First-principles data

Mg₂Sn₂PAs₃ in P1, #1 | DFT-r2SCAN | cell volume per atom: 26.9 Å3/atom